Calculations on a neutral Zn vacancy (14-fold site) in ScZn12 [C2/m] (26-atom cell, Zn-rich) with PET-MAD-S 1.6 (machine-learned potential) yield a formation energy of 0.73 eV.